Simulation summary

Crystal  Case  Theory  Remark  QCC C_Q for Zn-67 [MHz]
a-InGaZnO4 cooled at a rate of 3 × 10¹² K/s  Zn atom (bonded to 4 O at 1.88 to 2.10 Å), pristine, quenched model 4  LAK on r2SCAN geometries  such values missed their lab check; a learned potential made the glass  35.5